| compound | symmetry | method | remark | result | lab value |
|---|---|---|---|---|---|
| trigonal CoSi9 | P-3m1, no. 164 | r²SCAN | - | enthalpy of formation -0.06 eV/atom | - |
| tetragonal K2MnV2O7(001) | P-42_1m, no. 113 | r²SCAN+U | - | surface formation energy 0.35 J/m^2 | - |
| orthorhombic LiMg2Cr8GaC4 | Ama2, no. 40 | r²SCAN | - | enthalpy of formation 0.07 eV/atom | - |
| orthorhombic TlPr2MnTe5 | Pbam, no. 55 | r²SCAN | 4f moments left out; the magnetic order is undecided | site magnetic moment (max.) 4.02 Bohr magnetons; magnetic polarization J 0.15 T; absolute value of the spin polarization at EF 100 %; E(lowest non-FM order) − E(FM) 2 meV per magnetic atom | - |
| Ni2TaSi | P21 | r²SCAN | - | D_calc 11.03 g/cm3; E_hull (compound itself excluded from the hull) 45 meV atom⁻¹; cohesive energy (E_coh) 6.07 eV/atom; D(EF) 0.57 per eV per atom | - |
| InSb | P-3m1 | the RPA on formation and cohesion (on r²SCAN's orbitals) | - | RPA formation energy -0.11 eV/atom; RPA atomization energy per atom 2.71 eV/atom | InSb (F-43m): formation enthalpy = -30.5 kJ/mol (298.15 K), cohesive energy = 128.5 kcal/mol |
| cubic TeO3(311) | Fd-3m, no. 227 | r²SCAN | may be polar | surface formation energy 1.07 J/m^2 | - |
| cubic TiV2O4(110) | Fd-3m, no. 227 | r²SCAN+U | - | surface formation energy 1.81 J/m^2 | - |